rev-vdW-DF2 predicts that the Ti(CH3)(NH2)Cl3 adsorbate on the N/Ti-terminated TiN(100) facet has a minimum adsorbate–surface Ti–N distance of 2.17 Å, a shortest titanium-titanium bond from adsorbate to surface of 3.08 Å, a minimum adsorbate–surface Cl–Ti distance of 2.48 Å, a minimum adsorbate–surface N–Ti distance of 2.13 Å, a r(Ti–C) within the adsorbate of 2.17 Å and a d_max(Ti-Cl) within the adsorbate of 2.45 Å.